DFT results

| Formula | System | Theory | Remark | Result |
|---|---|---|---|---|
| surface dissociation step Al(C₂H₅)Cl* + * → Al(C₂H₅)* + Cl* on Al/Ir-terminated IrAl(110) | - | rev-vdW-DF2 | this method puts whole depositions too far uphill | reaction energy relative to isolated adsorbed species, without coadsorbate interactions 0.13 eV |
| first intermediate in the aqueous cleavage of the Si-O bond of Si(OH)3-OSi(OH)3 (a cluster model of SiO2) by H2O2 (keeping its O-O bond) | 3 further explicit waters, etchant at 1 mol/L, associative path; at this point: adduct | B3LYP-D4/C-PCM | - | Si-O bond distance (bond to the leaving group) 1.666 angstrom |